r2SCAN+rVV10 run on freestanding (001)-oriented monoclinic Hf0.5Zr0.5O2 (P21/c) thin film with a thickness of 6 cation layers, Hf and Zr in alternate planes, 2×1 cell, bare, doped with 1 N for O and 1 F for O per 53 Å² cell, dopants in the outermost cation layer at the face with the lower vacuum level before doping (remark: not checked against measurements) finished: mean Δ bond vector, doped vs undoped, cation layer 1 from the face with the higher undoped vacuum level = 0.00 Å, mean Δ bond vector, doped vs undoped, cation layer 2 from the face with the higher undoped vacuum level = 0.00 Å, mean Δ bond vector, doped vs undoped, cation layer 3 from the face with the higher undoped vacuum level = 0.01 Å, mean Δ bond vector, doped vs undoped, cation layer 4 from the face with the higher undoped vacuum level = 0.02 Å, mean Δ bond vector, doped vs undoped, cation layer 5 from the face with the higher undoped vacuum level = 0.07 Å, mean Δ bond vector, doped vs undoped, cation layer 6 from the face with the higher undoped vacuum level = 0.25 Å
r2SCAN+rVV10 run on freestanding (-111)-oriented monoclinic HfO2 (P21/c) thin film with a thickness of 6 cation layers, with 2 H2O taken up on each face, doped with 1 Ti for Hf per 44 Å² cell, dopants in the middle layers (remark: not checked against measurements) finished: layer-resolved mean bond-vector change on doping, cation layer 1 from either surface, face-averaged = 0.01 Å, layer-resolved mean bond-vector change on doping, cation layer 2 from either surface, face-averaged = 0.02 Å, layer-resolved mean bond-vector change on doping, cation layer 3 from either surface, face-averaged = 0.06 Å
r2SCAN+rVV10 run on isolated TiO2(101) slab of 6 cation layers cleaved from bulk anatase (I41/amd), 2×1 cell, bare, 2 La on Ti sites and 1 O vacancy per 39 Å² cell, dopants in the middle layers (remark: not checked against measurements) finished: layer-resolved mean bond-vector change on doping, cation layer 1 from either surface, face-averaged = 0.05 Å, layer-resolved mean bond-vector change on doping, cation layer 2 from either surface, face-averaged = 0.21 Å, layer-resolved mean bond-vector change on doping, cation layer 3 from either surface, face-averaged = 0.67 Å
r2SCAN+rVV10 run on freestanding Hf0.5Zr0.5O2 membrane with (010) faces and 6 cation layers, derived from the polar oIII polymorph (Pca2_1), polar axis c, Hf and Zr in alternate planes, 2×1 cell, bare, doped with 1 Si for Hf per 53 Å² cell, dopants in the middle layers (remark: not checked against measurements) finished: layer-resolved mean bond-vector change on doping, cation layer 1 from either surface, face-averaged = 0.11 Å, layer-resolved mean bond-vector change on doping, cation layer 2 from either surface, face-averaged = 0.23 Å, layer-resolved mean bond-vector change on doping, cation layer 3 from either surface, face-averaged = 0.44 Å
r2SCAN+rVV10 run on freestanding (-111)-oriented monoclinic HfO2 (P21/c) thin film with a thickness of 6 cation layers, with 2 H2O taken up on each face, doped with 1 Si for Hf per 44 Å² cell, dopants in the outermost cation layer (remark: not checked against measurements; includes a lasting rearrangement of the host) finished: mean bond-vector displacement upon doping in cation plane 1 from the face nearest the dopants = 0.49 Å, mean bond-vector displacement upon doping in cation plane 2 from the face nearest the dopants = 0.09 Å, mean bond-vector displacement upon doping in cation plane 3 from the face nearest the dopants = 0.04 Å, mean bond-vector displacement upon doping in cation plane 4 from the face nearest the dopants = 0.02 Å, mean bond-vector displacement upon doping in cation plane 5 from the face nearest the dopants = 0.01 Å, mean bond-vector displacement upon doping in cation plane 6 from the face nearest the dopants = 0.00 Å
r2SCAN+rVV10 run on free-standing (101) slab of tetragonal (P42/nmc) Hf0.5Zr0.5O2 with 6 cation layers, indexed on a 3.6 × 3.6 × 5.2 Å cell, Hf and Zr in alternate planes, with 2 H2O taken up on each face, doped with 1 La for Hf and 1 interstitial H per 45 Å² cell, dopants in the outermost cation layer at the face with the higher vacuum level before doping (remark: not checked against measurements; sensitive to the arrangement of H) finished: mean Δ bond vector, doped vs undoped, cation layer 1 from the face with the higher undoped vacuum level = 0.35 Å, mean Δ bond vector, doped vs undoped, cation layer 2 from the face with the higher undoped vacuum level = 0.16 Å, mean Δ bond vector, doped vs undoped, cation layer 3 from the face with the higher undoped vacuum level = 0.06 Å, mean Δ bond vector, doped vs undoped, cation layer 4 from the face with the higher undoped vacuum level = 0.01 Å, mean Δ bond vector, doped vs undoped, cation layer 5 from the face with the higher undoped vacuum level = 0.00 Å, mean Δ bond vector, doped vs undoped, cation layer 6 from the face with the higher undoped vacuum level = 0.00 Å
r2SCAN+rVV10 run on freestanding (-111)-oriented monoclinic ZrO2 (P21/c) thin film with a thickness of 6 cation layers, clean surfaces, 1 substitutional Ce for Zr in a 44 Å² lateral cell, dopants in the outermost cation layer (remark: not checked against measurements) finished: mean bond-vector displacement upon doping in cation plane 1 from the face nearest the dopants = 0.14 Å, mean bond-vector displacement upon doping in cation plane 2 from the face nearest the dopants = 0.03 Å, mean bond-vector displacement upon doping in cation plane 3 from the face nearest the dopants = 0.01 Å, mean bond-vector displacement upon doping in cation plane 4 from the face nearest the dopants = 0.00 Å, mean bond-vector displacement upon doping in cation plane 5 from the face nearest the dopants = 0.00 Å, mean bond-vector displacement upon doping in cation plane 6 from the face nearest the dopants = 0.01 Å
r2SCAN+rVV10 run on a free-standing (-111) film of 6 cation layers cut from monoclinic (P21/c) Hf0.5Zr0.5O2, Hf and Zr in alternate planes, bare, doped with 1 Ti for Hf per 44 Å² cell, dopants in the middle layers (remark: not checked against measurements) finished: layer-resolved mean bond-vector change on doping, cation layer 1 from either surface, face-averaged = 0.01 Å, layer-resolved mean bond-vector change on doping, cation layer 2 from either surface, face-averaged = 0.03 Å, layer-resolved mean bond-vector change on doping, cation layer 3 from either surface, face-averaged = 0.05 Å
r2SCAN+rVV10 run on freestanding ZrO2 membrane with (100) faces and 6 cation layers, derived from the polar oIII polymorph (Pca2_1), polar axis along c, 1×2 supercell, clean surfaces, 2 Sm substituting for Zr in the outermost cation layer, 1 O vacancy, both per 51 Å² supercell (remark: not checked against measurements; the doped film is only metastable) finished: mean bond-vector displacement upon doping in cation plane 1 from the face nearest the dopants = 0.80 Å, mean bond-vector displacement upon doping in cation plane 2 from the face nearest the dopants = 0.39 Å, mean bond-vector displacement upon doping in cation plane 3 from the face nearest the dopants = 0.14 Å, mean bond-vector displacement upon doping in cation plane 4 from the face nearest the dopants = 0.04 Å, mean bond-vector displacement upon doping in cation plane 5 from the face nearest the dopants = 0.02 Å, mean bond-vector displacement upon doping in cation plane 6 from the face nearest the dopants = 0.01 Å
r2SCAN+rVV10 run on freestanding Hf0.5Zr0.5O2 membrane with (100) faces and 6 cation layers, derived from the polar oIII polymorph (Pca2_1), polar axis c, alternating Hf and Zr cation planes, 1×2 surface supercell, unpassivated, 2 Gd_Hf + 1 V_O per 51 Å² cell, dopants in the middle layers (remark: not checked against measurements; the doped film is only metastable) finished: mean Δ bond vector, doped vs undoped, cation layer 1 from the face with the higher undoped vacuum level = 0.36 Å, mean Δ bond vector, doped vs undoped, cation layer 2 from the face with the higher undoped vacuum level = 0.42 Å, mean Δ bond vector, doped vs undoped, cation layer 3 from the face with the higher undoped vacuum level = 0.38 Å, mean Δ bond vector, doped vs undoped, cation layer 4 from the face with the higher undoped vacuum level = 0.13 Å, mean Δ bond vector, doped vs undoped, cation layer 5 from the face with the higher undoped vacuum level = 0.04 Å, mean Δ bond vector, doped vs undoped, cation layer 6 from the face with the higher undoped vacuum level = 0.01 Å
r2SCAN+rVV10 run on freestanding ZrO2 membrane with (100) faces and 6 cation layers, derived from the polar oIII polymorph (Pca2_1), polar axis along c, 1×2 supercell, clean surfaces, 2 Gd substituting for Zr in the outermost cation layer, 1 O vacancy, both per 51 Å² supercell (remark: not checked against measurements; the doped film is only metastable) finished: mean bond-vector displacement upon doping in cation plane 1 from the face nearest the dopants = 0.85 Å, mean bond-vector displacement upon doping in cation plane 2 from the face nearest the dopants = 0.27 Å, mean bond-vector displacement upon doping in cation plane 3 from the face nearest the dopants = 0.10 Å, mean bond-vector displacement upon doping in cation plane 4 from the face nearest the dopants = 0.05 Å, mean bond-vector displacement upon doping in cation plane 5 from the face nearest the dopants = 0.03 Å, mean bond-vector displacement upon doping in cation plane 6 from the face nearest the dopants = 0.02 Å
r2SCAN+rVV10 run on isolated GaN(0001) slab of 7 cation planes built from the P6_3mc wurtzite phase, 2×2 cell, 3 OH⁻ on the positive face and 3 H⁺ on the negative face, 1 Y substituting Ga per 35 Å² cell, dopants in the middle layers (remark: not checked against measurements) finished: mean Δ bond vector, doped vs undoped, cation layer 1 from the positive end of the polarization = 0.02 Å, mean Δ bond vector, doped vs undoped, cation layer 2 from the positive end of the polarization = 0.04 Å, mean Δ bond vector, doped vs undoped, cation layer 3 from the positive end of the polarization = 0.09 Å, mean Δ bond vector, doped vs undoped, cation layer 4 from the positive end of the polarization = 0.13 Å, mean Δ bond vector, doped vs undoped, cation layer 5 from the positive end of the polarization = 0.05 Å, mean Δ bond vector, doped vs undoped, cation layer 6 from the positive end of the polarization = 0.01 Å
r2SCAN+rVV10 run on a free-standing (100) film of 6 cation layers cut from polar orthorhombic (Pca21) HfO2, polar axis c, 1×2 cell, bare, doped with 1 Al for Hf and 1 interstitial H per 51 Å² cell, dopants in the middle layers (remark: not checked against measurements; the doped film is only metastable) finished: layer-resolved mean bond-vector change on doping, cation layer 1 from either surface, face-averaged = 0.07 Å, layer-resolved mean bond-vector change on doping, cation layer 2 from either surface, face-averaged = 0.13 Å, layer-resolved mean bond-vector change on doping, cation layer 3 from either surface, face-averaged = 0.15 Å
r2SCAN+rVV10 run on freestanding (001)-oriented monoclinic HfO2 (P21/c) thin film with a thickness of 6 cation layers, 2×1 cell, bare, doped with 1 N for O and 1 F for O per 53 Å² cell, dopants in the outermost cation layer (remark: not checked against measurements) finished: mean bond-vector displacement upon doping in cation plane 1 from the face nearest the dopants = 0.16 Å, mean bond-vector displacement upon doping in cation plane 2 from the face nearest the dopants = 0.07 Å, mean bond-vector displacement upon doping in cation plane 3 from the face nearest the dopants = 0.03 Å, mean bond-vector displacement upon doping in cation plane 4 from the face nearest the dopants = 0.01 Å, mean bond-vector displacement upon doping in cation plane 5 from the face nearest the dopants = 0.01 Å, mean bond-vector displacement upon doping in cation plane 6 from the face nearest the dopants = 0.00 Å
r2SCAN+rVV10 run on free-standing (101) slab of tetragonal (P42/nmc) ZrO2 with 6 cation layers, indexed with a = 3.6 Å, b = 3.6 Å, c = 5.2 Å, no adsorbates, Y-doped in the first cation layer, 2 Y on Zr sites and 1 O vacancy per 45 Å² cell (remark: not checked against measurements) finished: mean bond-vector displacement upon doping in cation plane 1 from the face nearest the dopants = 0.48 Å, mean bond-vector displacement upon doping in cation plane 2 from the face nearest the dopants = 0.25 Å, mean bond-vector displacement upon doping in cation plane 3 from the face nearest the dopants = 0.07 Å, mean bond-vector displacement upon doping in cation plane 4 from the face nearest the dopants = 0.02 Å, mean bond-vector displacement upon doping in cation plane 5 from the face nearest the dopants = 0.02 Å, mean bond-vector displacement upon doping in cation plane 6 from the face nearest the dopants = 0.05 Å
r2SCAN+rVV10 run on freestanding HfO2 membrane with (001) faces and 6 cation layers, derived from the polar oIII polymorph (Pca2_1), bulk polarization along c, 1×2 supercell (52 Å²) containing 1 Mg in place of Hf in the central layers and 1 O vacancy, with 2 OH⁻ bound to the positive termination and as many H⁺ to the negative (remark: not checked against measurements; the doped film is only metastable; includes a lasting rearrangement of the host) finished: mean Δ bond vector, doped vs undoped, cation layer 1 from the positive end of the polarization = 0.02 Å, mean Δ bond vector, doped vs undoped, cation layer 2 from the positive end of the polarization = 0.04 Å, mean Δ bond vector, doped vs undoped, cation layer 3 from the positive end of the polarization = 0.16 Å, mean Δ bond vector, doped vs undoped, cation layer 4 from the positive end of the polarization = 0.27 Å, mean Δ bond vector, doped vs undoped, cation layer 5 from the positive end of the polarization = 0.43 Å, mean Δ bond vector, doped vs undoped, cation layer 6 from the positive end of the polarization = 0.42 Å